DFT (r2SCAN) predicts that InAl7N8(0 0 1) in Cm, no. 8 (terminated by Al2N over N, from the bulk band edges) has a conduction band minimum below the vacuum level of 2.5 eV.
DFT (r2SCAN) predicts that Ba6Mg7F26(0 1 1) in Immm, no. 71 (terminated by F over Mg, from the bulk band edges) has a conduction band minimum below the vacuum level of 0.3 eV.
DFT (r2SCAN) gives CaSnO2S(1 1 0) in P4mm, no. 99 (terminated by a half-occupied layer of O over CaSnS, from the bulk band edges) a conduction band minimum below the vacuum level of 6.0 eV.
hybrid DFT (HSE06) gives Cu2SiO3(0 5 1) in Imm2, no. 44 (terminated by CuO over a half-occupied layer of O and Si, from the bulk band edges) a conduction band minimum below the vacuum level of 4.0 eV.